Simulation summary

When the prismatic stacking fault on (11-20) in ZnS (P63mc) (with a shift of 1/2[1-101], repeated every 31 Å) is calculated with TASK on r²SCAN geometries (remark: not checked against measurements; a shift away from the gap comes only from the repetition), the calculated band-gap shrinkage is 0.056 eV, the valence band edge shift with respect to the perfect crystal is 0.066 eV and the conduction band offset relative to the perfect crystal (positive upward) is 0.010 eV. When the I1 stacking fault on (0001) in CdS (P63mc) (under 3% compressive strain along the plane's normal, counting the work against that constant stress, repeated every 49 Å) is calculated with r2SCAN meta-GGA (remark: not checked against measurements), the calculated band-gap shrinkage is 0.016 eV, the valence band edge shift with respect to the perfect crystal is 0.006 eV and the conduction band offset relative to the perfect crystal (positive upward) is -0.010 eV. We ran TASK on r²SCAN geometries on the intrinsic stacking fault on (111) in BN (F-43m) (under 2% tensile biaxial strain in the plane, repeated every 48 Å) (remark: not checked against measurements; a shift away from the gap comes only from the repetition) and found that its calculated band-gap shrinkage is -0.037 eV, its valence band edge shift with respect to the perfect crystal is -0.005 eV and its conduction band offset relative to the perfect crystal (positive upward) is 0.032 eV. When the twinned slab bounded by two (111) twin boundaries three interplanar spacings apart in cubic SiC (F-43m, No. 216) (both faces together, repeated every 53 Å) is calculated with TASK on r²SCAN geometries (remark: not checked against measurements; a shift away from the gap comes only from the repetition; not converged with the faults' spacing), the calculated band-gap shrinkage is 0.022 eV, the valence band edge shift with respect to the perfect crystal is 0.060 eV and the conduction band offset relative to the perfect crystal (positive upward) is 0.038 eV.